DFT results

Formula  System  Theory  Remark  Result
amorphous InGaZnO4 of low density (4.75 g/cm³)  Ga atom (bonded to 4 O at 1.81 to 1.92 Å), defect-free, quenched sample 1  r²SCAN with semicore states  such values missed their lab check; a learned potential made the glass; the sign means little, as η is near 1  C_Q(⁷¹Ga) 19.3 MHz
Ga₂O₃ in the amorphous phase  Ga atom (bonded to 5 O at 1.85 to 2.24 Å), defect-free, quenched sample 3  DFT-r2SCAN  such values missed their lab check; a learned potential made the glass; the sign means little, as η is near 1  C_Q(⁷¹Ga) -15.9 MHz; quadrupolar asymmetry 0.92